Simulation summary

When a sheet of VSe2 is calculated with DFT (PBE) (remark: doubtful), the total magnetic moment per atom is 0.2 μ_B/atom.